Simulation summary

Crystal; Space group; Theory; Lowest optical-branch frequency at the BZ center (negative for an imaginary mode) [cm-1]; Directionally averaged lattice thermal conductivity κL at 300 K [W/(m K)]; Phonon thermal conductivity perpendicular to the c-axis at 300 K [W/(m K)]; κL along the c axis at 300 K [W/(m K)]; Directionally averaged lattice thermal conductivity at 300 K without isotope scattering [W/(m K)]
Ag3VS3Se; R3m; PET-OMat-S (machine-learned potential); 40.30; 1.435; 1.390; 1.526; 1.437